K₂AgPu₃O₁₂ (space group R-3m) by r2SCAN+U => mean Bader charge on potassium atoms 0.91 e, mean Bader charge on silver atoms 0.77 e, mean Bader charge on plutonium atoms 2.80 e, mean Bader charge on oxygen atoms -0.91 e
Y₄RhGa (space group C2/c) by r2SCAN => elastic constant C11 103 GPa, elastic constant C12 32.2 GPa, elastic constant C13 28.8 GPa, elastic constant C22 90.8 GPa, elastic constant C23 27.7 GPa, elastic constant C33 107 GPa
Y7Pd2Zn (space group P4/mbm) by r2SCAN => Y-4d N(EF) per eV per Y atom 1.32, Pd-4d N(EF) per eV per Pd atom 0.13, Zn-3d N(EF) per eV per Zn atom 0.023
Pd₆Ag₂S (space group Fm-3m) by HSE06 => calculated bandgap 0.00 eV